Computed values

[DFT (r2SCAN)] cubic Nb3V in #225: reflectivity (450 nm) = 57 %, reflectivity (550 nm) = 59 %, reflectivity (633 nm) = 58 %, reflectivity (650 nm) = 57 %
[DFT (r2SCAN)] hexagonal Ba5Ga5Si in #187: reflectivity (450 nm) = 47 %, reflectivity (550 nm) = 50 %, reflectivity (633 nm) = 50 %, reflectivity (650 nm) = 50 %
[DFT (r2SCAN)] orthorhombic ScHf7Zr2 in #65: reflectivity (450 nm) = 51 %, reflectivity (550 nm) = 55 %, reflectivity (633 nm) = 55 %, reflectivity (650 nm) = 56 %
[DFT (r2SCAN)] tetragonal Ca4LaZn5 in #123: reflectivity (450 nm) = 59 %, reflectivity (550 nm) = 58 %, reflectivity (633 nm) = 55 %, reflectivity (650 nm) = 57 %
[DFT (r2SCAN)] rhombohedral Pd4Al3 in #148: reflectivity (450 nm) = 38 %, reflectivity (550 nm) = 58 %, reflectivity (633 nm) = 70 %, reflectivity (650 nm) = 72 %
[DFT (r2SCAN)] TiAuZn in P-6m2: reflectivity (450 nm) = 53 %, reflectivity (550 nm) = 57 %, reflectivity (633 nm) = 58 %, reflectivity (650 nm) = 58 %
[DFT (r2SCAN)] tetragonal LuZrSb in #139: reflectivity (450 nm) = 41 %, reflectivity (550 nm) = 42 %, reflectivity (633 nm) = 41 %, reflectivity (650 nm) = 41 %
[DFT (r2SCAN)] tetragonal ScPd5Sn in #123: reflectivity (450 nm) = 56 %, reflectivity (550 nm) = 61 %, reflectivity (633 nm) = 62 %, reflectivity (650 nm) = 62 %
[DFT (r2SCAN)] tetragonal MgMnGa2 in #123: reflectivity (450 nm) = 66 %, reflectivity (550 nm) = 67 %, reflectivity (633 nm) = 67 %, reflectivity (650 nm) = 67 %
[DFT (r2SCAN)] cubic ZrPtCuZn in #216: reflectivity (450 nm) = 41 %, reflectivity (550 nm) = 36 %, reflectivity (633 nm) = 40 %, reflectivity (650 nm) = 45 %
[DFT (r2SCAN)] tetragonal NbPt6Ag in #123: reflectivity (450 nm) = 68 %, reflectivity (550 nm) = 67 %, reflectivity (633 nm) = 67 %, reflectivity (650 nm) = 66 %
[DFT (r2SCAN)] Mg4Pt2In3 in C2/m: reflectivity (450 nm) = 61 %, reflectivity (550 nm) = 64 %, reflectivity (633 nm) = 67 %, reflectivity (650 nm) = 68 %
[DFT (r2SCAN)] cubic V6CoPd in #200: reflectivity (450 nm) = 60 %, reflectivity (550 nm) = 68 %, reflectivity (633 nm) = 73 %, reflectivity (650 nm) = 73 %
[DFT (r2SCAN)] NiIr2Pt in Pmm2: reflectivity (450 nm) = 74 %, reflectivity (550 nm) = 75 %, reflectivity (633 nm) = 77 %, reflectivity (650 nm) = 77 %
[DFT (r2SCAN)] monoclinic Ag3Zn7Ga2 in #10: reflectivity (450 nm) = 81 %, reflectivity (550 nm) = 79 %, reflectivity (633 nm) = 80 %, reflectivity (650 nm) = 80 %
[DFT (r2SCAN)] Ga2Sn3 in R-3c: reflectivity (450 nm) = 83 %, reflectivity (550 nm) = 81 %, reflectivity (633 nm) = 83 %, reflectivity (650 nm) = 83 %
[DFT (r2SCAN)] orthorhombic MgPtAl in #62: reflectivity (450 nm) = 60 %, reflectivity (550 nm) = 70 %, reflectivity (633 nm) = 74 %, reflectivity (650 nm) = 74 %
[r²SCAN+rVV10] Y4Bi2PTe in P2/m: reflectivity (450 nm) = 38 %, reflectivity (550 nm) = 33 %, reflectivity (633 nm) = 34 %, reflectivity (650 nm) = 35 %
[DFT (r2SCAN)] monoclinic MgPd4Cu in #12: reflectivity (450 nm) = 54 %, reflectivity (550 nm) = 58 %, reflectivity (633 nm) = 61 %, reflectivity (650 nm) = 62 %
[DFT (r2SCAN)] rhombohedral SrHfP2 in #160: reflectivity (450 nm) = 27 %, reflectivity (550 nm) = 38 %, reflectivity (633 nm) = 45 %, reflectivity (650 nm) = 46 %
[DFT (r2SCAN)] rhombohedral Sc4Ru2CuAl in #166: reflectivity (450 nm) = 45 %, reflectivity (550 nm) = 48 %, reflectivity (633 nm) = 41 %, reflectivity (650 nm) = 40 %
[DFT (r2SCAN)] tetragonal Mg6InSn in #123: reflectivity (450 nm) = 77 %, reflectivity (550 nm) = 78 %, reflectivity (633 nm) = 77 %, reflectivity (650 nm) = 76 %
[DFT (r2SCAN)] orthorhombic Mg14AlBi in #38: reflectivity (450 nm) = 87 %, reflectivity (550 nm) = 86 %, reflectivity (633 nm) = 87 %, reflectivity (650 nm) = 87 %
[DFT (r2SCAN)] ZrCoNiGa in F-43m: reflectivity (450 nm) = 40 %, reflectivity (550 nm) = 52 %, reflectivity (633 nm) = 59 %, reflectivity (650 nm) = 58 %
[DFT (r2SCAN)] Ca4Al2Sn5 in P2/m: reflectivity (450 nm) = 51 %, reflectivity (550 nm) = 54 %, reflectivity (633 nm) = 55 %, reflectivity (650 nm) = 54 %
[r²SCAN+rVV10] monoclinic NiPdTaTe3 in #11: reflectivity (450 nm) = 42 %, reflectivity (550 nm) = 41 %, reflectivity (633 nm) = 40 %, reflectivity (650 nm) = 40 %
[DFT (r2SCAN)] trigonal Y2CuIn3 in #156: reflectivity (450 nm) = 51 %, reflectivity (550 nm) = 53 %, reflectivity (633 nm) = 58 %, reflectivity (650 nm) = 58 %
[DFT (r2SCAN)] hexagonal Ti4CuAlN2 in #187: reflectivity (450 nm) = 51 %, reflectivity (550 nm) = 49 %, reflectivity (633 nm) = 46 %, reflectivity (650 nm) = 46 %
[DFT (r2SCAN)] full-Heusler ScAu2Al: reflectivity (450 nm) = 40 %, reflectivity (550 nm) = 56 %, reflectivity (633 nm) = 66 %, reflectivity (650 nm) = 68 %
[DFT (r2SCAN)] CaIr6Ge3Si in P-6m2: reflectivity (450 nm) = 45 %, reflectivity (550 nm) = 50 %, reflectivity (633 nm) = 53 %, reflectivity (650 nm) = 54 %
[DFT (r2SCAN)] hexagonal Mg2IrIn3 in #194: reflectivity (450 nm) = 62 %, reflectivity (550 nm) = 58 %, reflectivity (633 nm) = 55 %, reflectivity (650 nm) = 56 %
[DFT (r2SCAN)] orthorhombic ScGe2 in #63: reflectivity (450 nm) = 52 %, reflectivity (550 nm) = 51 %, reflectivity (633 nm) = 58 %, reflectivity (650 nm) = 59 %